Calculated properties

r²SCAN predicts that AlCaLi (Imma) has a flat-surface absorptance averaged over the solar spectrum of 32 %, a quasi-static Q_LSPR (−ε_1/ε_2) at 300 nm of 0.53, a spectral reflectance at 300 nm of 47 %, a visible light transmission (VLT) at 10 nm film thickness of 40 % and a polarization contrast in reflectance at 300 nm of 12 points.
r²SCAN predicts that Ga₂Pt₂Lu (I4/mmm) has a flat-surface absorptance averaged over the solar spectrum of 32 %, a quasi-static Q_LSPR (−ε_1/ε_2) at 633 nm of 1.33, a spectral reflectance at 633 nm of 73 % and a visible light transmission (VLT) at 10 nm film thickness of 50 %.
r²SCAN gives AuNa₃ (P6₃/mcm) a flat-surface absorptance averaged over the solar spectrum of 21 %, a quasi-static Q_LSPR (−ε_1/ε_2) at 555 nm of 2.58, a spectral reflectance at 555 nm of 79 %, a visible light transmission (VLT) at 10 nm film thickness of 66 % and a polarization contrast in reflectance at 555 nm of 24 points.
r²SCAN gives thorium diboride (P6/mmm) a flat-surface absorptance averaged over the solar spectrum of 42 %, a quasi-static Q_LSPR (−ε_1/ε_2) at 633 nm of 0.00, a spectral reflectance at 633 nm of 53 % and a visible light transmission (VLT) at 10 nm film thickness of 18 %.
r²SCAN predicts that BaPtP (P-6m2) has a flat-surface absorptance averaged over the solar spectrum of 48 %, a quasi-static Q_LSPR (−ε_1/ε_2) at 633 nm of 0.74, a spectral reflectance at 633 nm of 57 %, a visible light transmission (VLT) at 10 nm film thickness of 56 % and a polarization contrast in reflectance at 633 nm of 48 points.
r²SCAN predicts that ZnCa (Cmcm) has a flat-surface absorptance averaged over the solar spectrum of 25 %, a quasi-static Q_LSPR (−ε_1/ε_2) at 250 nm of 0.00, a spectral reflectance at 250 nm of 24 % and a visible light transmission (VLT) at 10 nm film thickness of 48 %.
r²SCAN predicts that Al₂CuLi (Fm3̄m) has a flat-surface absorptance averaged over the solar spectrum of 35 %, a quasi-static Q_LSPR (−ε_1/ε_2) at 300 nm of 1.32, a spectral reflectance at 300 nm of 70 %, a visible light transmission (VLT) at 10 nm film thickness of 10 %, a polarization contrast in reflectance at 300 nm of 0 points and a principal plasma energy ratio ħω_p,mid/ħω_p,max of 1.
r²SCAN predicts that NbSiS₄ (P3̄m1) has a flat-surface absorptance averaged over the solar spectrum of 70 %, a visible light transmission (VLT) at 200 nm film thickness of 10 %, a principal plasma energy ratio ħω_p,mid/ħω_p,max of 1, a spectral reflectance at 555 nm of 16 %, a quasi-static Q_LSPR (−ε_1/ε_2) at 555 nm of 0.00 and a polarization contrast in reflectance at 555 nm of 10 points.
r²SCAN predicts that AuSrSi₃ (I4mm) has a flat-surface absorptance averaged over the solar spectrum of 44 %, a quasi-static Q_LSPR (−ε_1/ε_2) at 300 nm of 0.43, a spectral reflectance at 300 nm of 57 %, a visible light transmission (VLT) at 10 nm film thickness of 20 %, a polarization contrast in reflectance at 300 nm of 7 points and a principal plasma energy ratio ħω_p,mid/ħω_p,max of 1.
r²SCAN gives Sn₆NiLu₂ (Cmmm) a flat-surface absorptance averaged over the solar spectrum of 36 %, a quasi-static Q_LSPR (−ε_1/ε_2) at 633 nm of 0.23, a spectral reflectance at 633 nm of 62 %, a visible light transmission (VLT) at 10 nm film thickness of 19 %, a polarization contrast in reflectance at 633 nm of 3 points and a ⟨ε_2^inter⟩ (λ = 800–2500 nm) of 41.3.
r²SCAN predicts that SrCuGa (P-6m2) has a flat-surface absorptance averaged over the solar spectrum of 28 %, a quasi-static Q_LSPR (−ε_1/ε_2) at 555 nm of 1.95, a spectral reflectance at 555 nm of 63 %, a visible light transmission (VLT) at 10 nm film thickness of 56 %, a polarization contrast in reflectance at 555 nm of 66 points and a principal plasma energy ratio ħω_p,mid/ħω_p,max of 1.
r²SCAN+rVV10 predicts that SnSrP (P4/nmm) has a flat-surface absorptance averaged over the solar spectrum of 55 %, a quasi-static Q_LSPR (−ε_1/ε_2) at 633 nm of 0.00 and a spectral reflectance at 633 nm of 40 %.
r²SCAN predicts that Al₂CuMg (Cmcm) has a flat-surface absorptance averaged over the solar spectrum of 31 %, a quasi-static Q_LSPR (−ε_1/ε_2) at 532 nm of 0.25, a spectral reflectance at 532 nm of 64 %, a visible light transmission (VLT) at 10 nm film thickness of 13 % and a polarization contrast in reflectance at 532 nm of 12 points.
r²SCAN predicts that SrIn2Sn (P4/mmm) has a flat-surface absorptance averaged over the solar spectrum of 20 %, a quasi-static Q_LSPR (−ε_1/ε_2) at 300 nm of 1.16, a spectral reflectance at 300 nm of 58 % and a visible light transmission (VLT) at 10 nm film thickness of 25 %.
r²SCAN gives PtSrAs (I4₁md) a flat-surface absorptance averaged over the solar spectrum of 54 %, a quasi-static Q_LSPR (−ε_1/ε_2) at 633 nm of 0.01, a spectral reflectance at 633 nm of 44 % and a visible light transmission (VLT) at 10 nm film thickness of 40 %.
r²SCAN+rVV10 predicts that ZrHfSiBr₂ (P3m1) has a flat-surface absorptance averaged over the solar spectrum of 57 %, a quasi-static Q_LSPR (−ε_1/ε_2) at 633 nm of 0.00 and a spectral reflectance at 633 nm of 24 %.
r²SCAN predicts that HgSr₂Li₂ (I4/mmm) has a flat-surface absorptance averaged over the solar spectrum of 28 %, a quasi-static Q_LSPR (−ε_1/ε_2) at 633 nm of 1.51, a spectral reflectance at 633 nm of 71 %, a visible light transmission (VLT) at 10 nm film thickness of 60 %, a polarization contrast in reflectance at 633 nm of 2 points and a principal plasma energy ratio ħω_p,mid/ħω_p,max of 1.
r²SCAN predicts that NbTlTe₂ (R3m) has a flat-surface absorptance averaged over the solar spectrum of 57 %, a quasi-static Q_LSPR (−ε_1/ε_2) at 633 nm of 0.00, a spectral reflectance at 633 nm of 36 % and a visible light transmission (VLT) at 10 nm film thickness of 29 %.
r²SCAN predicts that GaPdSc (Pnma) has a flat-surface absorptance averaged over the solar spectrum of 42 %, a quasi-static Q_LSPR (−ε_1/ε_2) at 633 nm of 0.22, a spectral reflectance at 633 nm of 52 % and a daylight transmission through a film of thickness 10 nm of 34 %.
r²SCAN+rVV10 predicts that BiInLi₂ (Fm3̄m) has a flat-surface absorptance averaged over the solar spectrum of 20 %, a quasi-static Q_LSPR (−ε_1/ε_2) at 800 nm of 0.93 and a principal plasma energy ratio ħω_p,mid/ħω_p,max of 1.
r²SCAN gives AlB2-type chromium diboride (P6/mmm) a flat-surface absorptance averaged over the solar spectrum of 45 %, a quasi-static Q_LSPR (−ε_1/ε_2) at 633 nm of 0.00, a spectral reflectance at 633 nm of 55 %, a polarization contrast in reflectance at 633 nm of 12 points and a principal plasma energy ratio ħω_p,mid/ħω_p,max of 0.76.
r²SCAN predicts that In₆BaSb₂ (P4/mmm) has a flat-surface absorptance averaged over the solar spectrum of 27 %, a quasi-static Q_LSPR (−ε_1/ε_2) at 633 nm of 0.98, a spectral reflectance at 633 nm of 76 %, a visible light transmission (VLT) at 10 nm film thickness of 17 % and a polarization contrast in reflectance at 633 nm of 11 points.
r²SCAN predicts that AuPtSc₂ (Fm3̄m) has a flat-surface absorptance averaged over the solar spectrum of 37 %, a quasi-static Q_LSPR (−ε_1/ε_2) at 633 nm of 0.89, a spectral reflectance at 633 nm of 57 %, a visible light transmission (VLT) at 10 nm film thickness of 64 %, a polarization contrast in reflectance at 633 nm of 0 points and a principal plasma energy ratio ħω_p,mid/ħω_p,max of 1.
r²SCAN predicts that bismuth antimonide (Amm2) has a flat-surface absorptance averaged over the solar spectrum of 25 %, a quasi-static Q_LSPR (−ε_1/ε_2) at 633 nm of 0.97, a spectral reflectance at 633 nm of 76 % and a polarization contrast in reflectance at 633 nm of 20 points.